{"compound": "Ni6Pd2Pt", "space_group": "C2/m", "method": "r2SCAN meta-GGA", "average DOS within approximately ±0.2 eV of the Fermi level [states/eV per atom]": 1.175, "spin polarization near E_F [%]": -76.82, "maximum local spin moment [μ_B]": 0.914}
{"compound": "Mg6PtRh2", "space_group": "P-3m1", "system": "(0001)-plane biaxial strain: +2%", "method": "DFT (PBEsol)", "average DOS within approximately ±0.2 eV of the Fermi level [states/eV per atom]": 0.310, "strain energy [meV/atom]": 7.870, "mean in-plane stress σ_∥ (positive = tensile) [GPa]": 3.783}
{"compound": "orpiment (As2S3)", "space_group": "P21/c", "method": "r2SCAN meta-GGA", "remark": "doubtful: it includes the strain energy of another functional's geometry", "E_form [eV per atom]": -0.18, "measured": "formation enthalpy -85.8 kJ/mol (α, orpiment, 298.15 K)"}
{"compound": "Mo2SnC", "space_group": "R3m", "method": "PET-OMAD-S (machine-learned potential)", "Voigt–Reuss–Hill shear modulus [GPa]": 52.85, "polycrystalline Young's modulus (Hill) [GPa]": 143.6, "elastic constant C11 [GPa]": 251.5, "elastic constant C12 [GPa]": 131.1, "elastic constant C13 [GPa]": 125.7, "elastic constant C33 [GPa]": 255.8}
{"compound": "RhTa", "space_group": "P4/nmm", "method": "PET-OMat-S (machine-learned potential)", "K_0 [GPa]": 206}
{"compound": "NbO5Ta", "space_group": "Pm", "method": "r2SCAN+rVV10", "calculated band gap E_g [eV]": 2.16}
{"compound": "C2HfV2", "space_group": "Imm2", "method": "PET-OMAD-S (machine-learned potential)", "energy relative to the Immm ordering [meV/atom]": 152.6}
{"compound": "ordered GaTe0.25Se0.75", "space_group": "Cm", "system": "uniaxial strain ε = +2.4% along [010]", "method": "rev-vdW-DF2", "average volume per atom [Å³ per atom]": 26.8}
{"compound": "Co2Ir12Ni", "space_group": "I4/m", "system": "ε_biax = +1.6% in the (001) plane, all other strains zero", "method": "rMS-RPBEl", "magnetic moment [μ_B/atom]": 0.34}
{"compound": "GaAl2P3", "space_group": "Cc", "system": "+2% uniaxial strain along [100], other dimensions held", "method": "HSE06 hybrid DFT", "calculated band gap E_g [eV]": 2.26}
{"compound": "S", "space_group": "Pm-3m", "system": "at 1.5 GPa", "method": "DFT (PBEsol)", "Poisson's ratio ν_H in the Hill approximation": 0.415, "longitudinal wave velocity of the polycrystalline aggregate [km s⁻¹]": 6.254, "aggregate shear-wave velocity V_S [km s⁻¹]": 2.385, "Θ_D (elastic) [K]": 318.6, "measured": "S (Fddd) at ambient pressure: Debye temperature 180 K (calorimetric, from specific heat between half and 1.5 times theta); S (amorphous, glassy) at ambient pressure: Poisson's ratio 0.379 (273 K)"}
{"compound": "Zr4PSe5", "space_group": "C2/m", "system": "+0.8% biaxial strain in the (001) plane", "method": "r2SCAN+D3(BJ)-ATM+SOC", "average DOS within approximately ±0.2 eV of the Fermi level [states/eV per atom]": 0.332}
{"compound": "TiWPd2Si2", "space_group": "P21/m", "method": "PET-OMat-S (machine-learned potential)", "E_form [eV per atom]": -0.54}
{"compound": "S2Se2SnZr", "space_group": "P-4", "system": "at 1.5 GPa", "method": "DFT-LDA", "effective mass of electrons [m₀]": 0.67}
{"compound": "Zr3In2S6", "space_group": "C2/m", "system": "-2.25% biaxial strain in the (010) plane", "method": "r2SCAN meta-GGA", "longest S bond length in the first coordination shell [angstrom]": 2.603, "perpendicular strain ε_⊥ along the (010) normal [%]": 0.925}
{"compound": "Cr2N4TiV", "space_group": "Pmmm", "system": "at 4 GPa", "method": "DFT (PBEsol)", "remark": "doubtful", "average volume per atom [Å³ per atom]": 8.6}
{"compound": "AsNiTi2", "space_group": "P21/m", "method": "r2SCAN meta-GGA", "average DOS within approximately ±0.2 eV of the Fermi level [states/eV per atom]": 0.742}
{"compound": "Br2Zn", "space_group": "I-42d", "method": "DFT (PBEsol)", "calculated lowest direct band-gap energy E_dir [eV]": 3.212}
{"compound": "87R-CSi", "system": "(0001)-plane biaxial strain: +0.8%", "method": "HSE06 hybrid DFT", "lattice parameter a [angstrom]": 3.098, "unit-cell parameter c [angstrom]": 218.3, "theoretical density [g/cm³]": 3.192, "average nearest-neighbor distance ⟨d_NN⟩ [angstrom]": 1.889, "minimum first-shell distance around Si [angstrom]": 1.886, "longest Si bond length in the first coordination shell [angstrom]": 1.895, "measured": "unstrained CSi (84R, R3m): a = 3.073, c = 211.12 Å; unstrained CSi (phase not stated): density 3.2 g/cm³ (fibre)"}
{"compound": "Br2H2Si", "space_group": "C2/c", "method": "HSE06+D3", "remark": "doubtful", "effective mass of electrons [m₀]": 0.81}
{"compound": "scheelite LuNbO4", "space_group": "I41/a", "system": "+1.6% biaxial strain in the (001) plane", "method": "DFT (PBEsol)", "average volume per atom [Å³ per atom]": 11.9}
{"compound": "kyanite (Al2O5Si)", "space_group": "P-1", "system": "ε_biax = -3.6% in the (100) plane, all other strains zero", "method": "DFT (PBEsol)", "effective mass of electrons [m₀]": 0.42}
{"compound": "C14H8O2", "space_group": "P21/c", "method": "r2SCAN+D3(BJ)", "calculated lowest direct band-gap energy E_dir [eV]": 2.301}
{"compound": "Ag2Cs3I", "space_group": "P4/mmm", "system": "uniaxial strain ε = -1.5% along [100]", "method": "r2SCAN meta-GGA", "average volume per atom [Å³ per atom]": 45.7}